Computed values

* boron nitride (BN) (space group F-43m), B knock-on, struck atom bonded to 4 N, 35.7 eV transferred, single event, 184 atoms per cell, 0 K, initial momentum ~3° off [100] and 53° off the direction to a bonded atom, B lying 3.6 Å downrange at a lateral offset of 0.2 Å: r2SCAN molecular dynamics ΔE_pot at 2.23 fs (relative to the pristine crystal) 4.27 eV, ΔE_pot at 3.14 fs (relative to the pristine crystal) 6.90 eV, ΔE_pot at 4.56 fs (relative to the pristine crystal) 9.59 eV, ΔE_pot at 7.15 fs (relative to the pristine crystal) 11.65 eV, ΔE_pot at 10.5 fs (relative to the pristine crystal) 16.89 eV, ΔE_pot at 15.46 fs (relative to the pristine crystal) 22.96 eV